Calculated properties

Within r2SCAN, ordered Na₂.₅Li₀.₅Sn in I-42d, #122 is found to have a spectral width of the transparent region above the lowest plasmon frequency of 0.00 eV, a hyperbolic window width ΔE of 0.00 eV, a chroma in the L*a*b* color space of 20, a L* colour parameter of 67, an a* (redness/greenness) of -3 and a CIELAB yellow-blue coordinate b* of -19.
indium nitride (In₁₃N₃) in P3m1, #156 was studied in r2SCAN+rVV10, from the Fermi surface, where its direction-averaged plasma frequency equals 5.66 eV.
the Na-Ir-Sn compound NaIrSn₄ in I4/mcm, #140 was studied in r2SCAN, where its calculated band-gap energy equals 0.00 eV.
Within a learned potential, on a structure that the potential relaxed and DFT didn't, vanadium nickel boride (VNiB₂) in Pnma, #62 is found to have a volume of the MLFF-optimized structure without DFT optimization of 8.61 Å³/atom, an energy of formation ΔE_f from a machine-learned interatomic potential at the geometry optimized with that potential rather than DFT of -0.495 eV/atom and a ML-potential decomposition energy (negative if stable, structure relaxed by the potential and not by DFT) of 101 meV atom⁻¹.
ZrTiB₂C in R3m, #160 was studied in r2SCAN, where its atomic volume equals 10.3 Å³/atom.
manganese bromide (MnBr₃) in P3₁, #144 was studied in HSE06, where its calculated band-gap energy equals 0.92 eV.
Within r2SCAN+rVV10, the Ba-Au compound BaAu₂ in P6/mmm, #191 is found to have a current spin polarisation (positive for majority spin) of 0.0 %, a Fermi velocity (RMS average) of 8.43 10⁵ m/s, a minimum plasma energy ħω_p over all directions of 3.21 eV, a ρλ product of 24.5 10⁻¹⁶ Ω m², a ρ_0λ along the optimal transport axis of 20.8 10⁻¹⁶ Ω m² and a ρλ along the worst axis of 37.9 10⁻¹⁶ Ω m².
Within HSE06, cesium titanium selenide (Cs₂TiSe₃) in Cmcm, #63 is found to have a calculated smallest direct band-gap energy E_g,dir of 1.75 eV.
Within r2SCAN, Si₈BSb in I-4, #82 is found to have an atomic volume of 19.4 Å³/atom.
gold thallium antimonide (Au₂TlSb) in P-6m2, #187 was studied in PBEsol with the coupling to phonons, where its Sommerfeld coefficient equals 5.42 mJ/(mol K²).
Within r2SCAN+rVV10, IrI₂Cl in C2/m, #12 (remark: without LO-TO splitting) is found to have a highest phonon wavenumber at q = 0 (without LO–TO splitting) of 279 cm⁻¹.
Within r2SCAN+rVV10, hexagonal Na₃Bi in P6₃/mmc, #194 is found to have a formation energy per atom of -0.49 eV/atom. As measured, Na3Bi (P63/mmc) has a formation enthalpy of -191 kJ/mol.